Calculated properties

Task: estimate the HSE06 hybrid DFT result for the complex of Cl with a Si dangling bond (three Si neighbors) in the vicinity of the Si(001)/HfSiO4 interface (0.7 Å below the upper HfSiO4/Si(001) interface (interface 1), in the Si) (remark: one site in one model; the site was built around H, so may be tight; a lower structure may be missing; not checked against measurements).
Answer: binding energy (positive if bound) relative to a free Cl atom (charge 0 before and after) 3.36 eV, binding energy (positive if bound) relative to a free Cl atom (Fermi level at the VBM of Si) 3.25 eV, binding energy (positive if bound) relative to a free Cl atom (Fermi level at mid-gap of Si) 3.36 eV and binding energy (positive if bound) relative to a free Cl atom (Fermi level at the CBM of Si) 3.16 eV

Q: What does HSE06 hybrid DFT give for an As dangling bond (backed by two Ga and one In) with added Cl near the interface of Al2O3 on In0.5Ga0.5As(110) (1.0 Å into the In0.5Ga0.5As from interface 2, the lower (110) face of In0.5Ga0.5As against Al2O3) (remark: one site in one model; the site was built around H, so may be tight; a lower structure may be missing; the passivant also bonds to other atoms; a nearby site is lower; a lower state of another sort isn't counted; not checked against measurements)?
A: The binding energy (positive if bound) relative to a free Cl atom (charge 0 before and after) is 1.40 eV, the binding energy (positive if bound) relative to a free Cl atom (Fermi level at the VBM of In0.5Ga0.5As) is 1.28 eV, the binding energy (positive if bound) relative to a free Cl atom (Fermi level at mid-gap of In0.5Ga0.5As) is 1.02 eV and the binding energy (positive if bound) relative to a free Cl atom (Fermi level at the CBM of In0.5Ga0.5As) is 0.76 eV.

Q: What does HSE06 hybrid DFT give for a Si dangling bond with three N back-bonds plus an added Cl atom near the interface between Si3N4 and the polar faces of Al0.25Ga0.75N (a-Si3N4/Al0.25Ga0.75N(000-1) N-face, interface 2, 5.1 Å into the a-Si3N4) (remark: one site in one model; the site was built around H, so may be tight; a lower structure may be missing; not checked against measurements)?
A: The binding energy (positive if bound) relative to a free Cl atom (charge 0 before and after) is 3.60 eV, the binding energy (positive if bound) relative to a free Cl atom (Fermi level at the VBM of Al0.25Ga0.75N) is 1.76 eV, the binding energy (positive if bound) relative to a free Cl atom (Fermi level at mid-gap of Al0.25Ga0.75N) is 3.60 eV and the binding energy (positive if bound) relative to a free Cl atom (Fermi level at the CBM of Al0.25Ga0.75N) is 3.05 eV.

Task: estimate the HISS result for the Si_2Ge≡Ge• dangling bond with added Cl, near the SiO2/relaxed Si0.25Ge0.75(001) interface (1.4 angstroms inside the Si0.25Ge0.75 from interface 1) (remark: one site in one model; the site was built around H, so may be tight; a lower structure may be missing; not checked against measurements).
Answer: binding energy (positive if bound) relative to a free Cl atom (charge 0 before and after) 2.96 eV, binding energy (positive if bound) relative to a free Cl atom (Fermi level at the VBM of Si0.25Ge0.75) 2.91 eV, binding energy (positive if bound) relative to a free Cl atom (Fermi level at mid-gap of Si0.25Ge0.75) 2.96 eV and binding energy (positive if bound) relative to a free Cl atom (Fermi level at the CBM of Si0.25Ge0.75) 2.63 eV

Q: What does HSE06 hybrid DFT give for the Si_2Ge≡Ge• dangling bond with added Cl, near the SiO2/relaxed Si0.5Ge0.5(001) interface (0.9 angstroms inside the Si0.5Ge0.5 from interface 1) (remark: one site in one model; the site was built around H, so may be tight; a lower structure may be missing; not checked against measurements)?
A: The binding energy (positive if bound) relative to a free Cl atom (charge 0 before and after) is 3.34 eV, the binding energy (positive if bound) relative to a free Cl atom (Fermi level at the VBM of Si0.5Ge0.5) is 3.34 eV, the binding energy (positive if bound) relative to a free Cl atom (Fermi level at mid-gap of Si0.5Ge0.5) is 3.18 eV and the binding energy (positive if bound) relative to a free Cl atom (Fermi level at the CBM of Si0.5Ge0.5) is 2.72 eV.

Task: estimate the r2SCAN+rVV10 result for an O vacancy plus Cl close to the interface between amorphous HfO2 and a WSe2 monolayer (2.0 Å into the a-HfO2 from interface 1) (remark: one site in one model; not checked against measurements).
Answer: binding energy (positive if bound) relative to a free Cl atom (charge +1 before and after) 5.69 eV

Task: estimate the r2SCAN meta-GGA result for an interfacial As dangling bond backed by three Ga, with Cl added, in HfO2/GaAs(110) (1.1 Å into GaAs from interface 2, bottom GaAs (110) face / HfO2) (remark: one site in one model; the site was built around H, so may be tight; a lower structure may be missing; the passivant doesn't stay bonded at the defect; the defect moves or rebonds away from this site; its depth differs with its charge; not checked against measurements).
Answer: binding energy (positive if bound) relative to a free Cl atom (charge -1 before and after) 2.98 eV, binding energy (positive if bound) relative to a free Cl atom (Fermi level at the VBM of GaAs) 2.98 eV, binding energy (positive if bound) relative to a free Cl atom (Fermi level at mid-gap of GaAs) 3.17 eV and binding energy (positive if bound) relative to a free Cl atom (Fermi level at the CBM of GaAs) 3.59 eV

Q: What does HSE06 hybrid DFT give for (V_O + Cl) near the interface of amorphous SiO2 with overlying monoclinic HfO2(001) (0.7 Å from interface 1, on the monoclinic HfO2 side) (remark: one site in one model; not checked against measurements)?
A: The binding energy (positive if bound) relative to a free Cl atom (charge 0 before and after) is 2.19 eV and the binding energy (positive if bound) relative to a free Cl atom (Fermi level at the CBM of monoclinic HfO2) is 2.46 eV.